Ge-substituted Pbca Hf₀.₇₅Zr₀.₂₅O₂ (antipolar orthorhombic), Ge/(all cations) = 6.25% (relaxed lattice parameters and positions (zero stress), one Hf₂₃Zr₇Ge₂O₆₄ SQS, no configurational averaging) was studied in r2SCAN+rVV10, where its effective coordination of Ge atoms equals 5.7, its d_mean(Ge), bond length equals 1.946 angstrom, its effective coordination of Hf atoms equals 6.8, its d_mean(Hf), bond length equals 2.131 angstrom, its effective coordination of Zr atoms equals 6.8 and its d_mean(Zr), bond length equals 2.145 angstrom. Within r2SCAN+rVV10, Ge-substituted Pbca Hf₀.₂₅Zr₀.₇₅O₂ (antipolar orthorhombic), Ge/(all cations) = 3.12% (relaxed lattice parameters and positions (zero stress), one Zr₂₄Hf₇GeO₆₄ SQS, no configurational averaging) is found to have an effective coordination of Ge atoms of 5.8, a d_mean(Ge), bond length of 1.956 angstrom, an effective coordination of Zr atoms of 6.8, a d_mean(Zr), bond length of 2.147 angstrom, an effective coordination of Hf atoms of 6.8 and a d_mean(Hf), bond length of 2.136 angstrom. Ge,Ce-codoped polar orthorhombic ZrO₂ (Pca2₁) with 3.12% Ge and 3.12% Ce on the cation sites (relaxed lattice parameters and positions (zero stress), one Zr₃₀GeCeO₆₄ SQS, no configurational averaging) was studied in r2SCAN+rVV10, where its effective coordination of Ge atoms equals 5.7, its d_mean(Ge), bond length equals 1.934 angstrom, its effective coordination of Zr atoms equals 6.6, its d_mean(Zr), bond length equals 2.143 angstrom, its effective coordination of Ce atoms equals 6.7 and its d_mean(Ce), bond length equals 2.261 angstrom.